First-principles data

## tetragonal AlRbTe2 in I4/mcm
r2SCAN+rVV10 results
crystallographic density D_x: 4.53 g/cm3
decomposition energy (negative if stable): -86 meV/atom
crystal binding energy relative to isolated atoms: 3.36 eV per atom

## Hf5Zr2N2 in C2/m
r²SCAN results
crystallographic density D_x: 11.20 g/cm3
decomposition energy (negative if stable): 99 meV/atom
crystal binding energy relative to isolated atoms: 6.70 eV per atom
DOS(E_F): 0.86 per eV per atom

## tetragonal NiCuCa2N2 in P42/mnm
r²SCAN results
crystallographic density D_x: 4.28 g/cm3
decomposition energy (negative if stable): 24 meV/atom
crystal binding energy relative to isolated atoms: 4.40 eV per atom
DOS(E_F): 0.29 per eV per atom

## trigonal AgOs2B3 in P-3m1
r2SCAN+rVV10 results
crystallographic density D_x: 13.37 g/cm3
decomposition energy (negative if stable): 42 meV/atom
crystal binding energy relative to isolated atoms: 6.73 eV per atom
DOS(E_F): 0.21 per eV per atom

## hexagonal germanium(II) telluride (GeTe) in P63mc
r2SCAN+rVV10 results
crystallographic density D_x: 5.93 g/cm3
decomposition energy (negative if stable): 48 meV/atom
crystal binding energy relative to isolated atoms: 3.30 eV per atom
measured: GeTe (R3m): density 6.14 g/cm³, cohesive energy 589 kJ/mol (heats of formation)

## orthorhombic AgGeSbO5 in Pna21
r2SCAN+rVV10 results
crystallographic density D_x: 5.73 g/cm3
decomposition energy (negative if stable): 58 meV/atom
crystal binding energy relative to isolated atoms: 4.44 eV per atom

## trigonal Ag3Cs7 in P-3m1
GGA-PBEsol results
crystallographic density D_x: 2.63 g/cm3
decomposition energy (negative if stable): 53 meV/atom
DOS(E_F): 0.84 per eV per atom

## orthorhombic NaP3 in C2221
r²SCAN results
crystallographic density D_x: 1.99 g/cm3
decomposition energy (negative if stable): 97 meV/atom
crystal binding energy relative to isolated atoms: 3.06 eV per atom

## Ag2SiTe3 in Cc
r²SCAN results
crystallographic density D_x: 5.71 g/cm3
decomposition energy (negative if stable): 11 meV/atom
crystal binding energy relative to isolated atoms: 2.97 eV per atom

## orthorhombic PtGeS in Pca21
r2SCAN+D4 results
crystallographic density D_x: 9.79 g/cm3
decomposition energy (negative if stable): -228 meV/atom

## Sr2Pt2Au in Cmce
r²SCAN results
crystallographic density D_x: 10.57 g/cm3
crystal binding energy relative to isolated atoms: 4.54 eV per atom
DOS(E_F): 0.432 per eV per atom

## cubic TiBeCs2O4 in F-43m
r²SCAN results
crystallographic density D_x: 4.92 g/cm3
decomposition energy (negative if stable): 44 meV/atom
crystal binding energy relative to isolated atoms: 5.32 eV per atom

## orthorhombic CuLa2SbS5 in Pnma
r2SCAN+rVV10 results
crystallographic density D_x: 5.23 g/cm3
decomposition energy (negative if stable): 54 meV/atom
crystal binding energy relative to isolated atoms: 4.94 eV per atom

## orthorhombic AlZnAsSe in Pmm2
r2SCAN+rVV10 results
crystallographic density D_x: 4.51 g/cm3
crystal binding energy relative to isolated atoms: 3.47 eV per atom

## Li3Hf2TaIr2PtGa2Si in Cm
r²SCAN results
crystallographic density D_x: 12.24 g/cm3
decomposition energy (negative if stable): 4 meV/atom
crystal binding energy relative to isolated atoms: 5.44 eV per atom

## rhombohedral ordered K0.5Na0.5TaO3 in R3
r2SCAN+rVV10 results
crystallographic density D_x: 6.98 g/cm3
decomposition energy (negative if stable): 17 meV/atom
crystal binding energy relative to isolated atoms: 6.53 eV per atom